Mn2Fe2N (P4/mmm)
functional: r²SCAN
DOS near E_F (about ±0.4 eV): 0.460 states/eV per atom
spin polarization around the Fermi energy: -38.75 %
frequency of the highest optical mode at Γ in the computed cell: 674.1 cm⁻¹
energy of mixing ΔE_mix (reference states: Mn4N and Fe4N, both in space group Pm-3m): -73.33 meV/atom